Computed values

Within r²SCAN, the B(i) defect in wurtzite AlN (charge state +1) is found to have a minimum boron–nitrogen separation r_min of 1.29 Å, a B–N stretching force constant for the nearest N atom of 62.0 eV/Å², a minimum boron–aluminum separation r_min of 1.96 Å, a B–Al stretching force constant for the nearest Al atom of 15.4 eV/Å², a 2nd to 4th shortest B–Al interatomic distance of 2.42 Å and a bond-stretching force constant between boron and each of its 2nd to 4th closest aluminum atoms of 3.4 eV/Å².